Computed values

- Al1 N2 Ti1 [I4₁/amd, No. 141], one Ar atom captured by the Al monovacancy: RPBE on rescaled r2SCAN geometries (remark: not checked against measurements; the small cell strains the interstitial, raising its energy; the lone vacancy reconstructs, with one Ti atom moved from its own site to a site of Al) log10 of the vacancy concentration per host atom required to trap 50% of the Ar at 100 °C -65.2, log10 of the vacancy concentration per host atom required to trap 50% of the Ar at 400 °C -36.1, log10 of the vacancy concentration per host atom required to trap 50% of the Ar at 800 °C -22.6
- cobalt disilicide (CoSi₂) [Fm3̄m, No. 225], one Ar atom captured by the Si monovacancy: DFT-r2SCAN (remark: not checked against measurements) log10 of the vacancy concentration per host atom required to trap 50% of the Ar at 100 °C -28.6, log10 of the vacancy concentration per host atom required to trap 50% of the Ar at 400 °C -15.7, log10 of the vacancy concentration per host atom required to trap 50% of the Ar at 800 °C -9.8
- dititanium nitride (Ti₂N) [P4₂/mnm, No. 136], one Ar atom captured by the N monovacancy: DFT-r2SCAN (remark: not checked against measurements) log10 of the vacancy concentration per host atom required to trap 50% of the Ar at 100 °C -14.6, log10 of the vacancy concentration per host atom required to trap 50% of the Ar at 400 °C -8.0, log10 of the vacancy concentration per host atom required to trap 50% of the Ar at 800 °C -4.8